DFT-PBEsol run on m-hafnium dioxide(001) slab, 7.8 Å film finished: E_vac − E_CBM = 3.02 eV; vs measured: HfO2 (phase not stated): electron affinity 2.7 eV
DFT-PBE run on BrCl₅Cs₂Ti [I4mm] (remark: doubtful: it includes the strain energy of another functional's geometry) finished: heat of formation = -1.80 eV atom⁻¹
DFT-PBE run on wurtzite GaAs [P63mc], Fe substituting for Ga, 25% Fe (remark: doubtful: the moment doesn't fit the electron count, so bands are partly filled on this k-mesh) finished: M_tot per cell = 3.469 Bohr magnetons, highest spin moment of any atom = 2.926 Bohr magnetons
PBE+D3 run on Bi₃SbSeTe₅ [Pm], free-standing 2D crystal, 1 layer finished: calculated lowest direct band-gap energy E_dir = 1.065 eV